According to LDA, MnFe3N4 (I-42m) has an electronic DOS in a window of about ±0.4 eV centered on the Fermi energy of 0.820 states/eV per atom.

According to HSEsol, SiSn (P2/m) has an electronic DOS in a window of about ±0.4 eV centered on the Fermi energy of 0.087 states/eV per atom.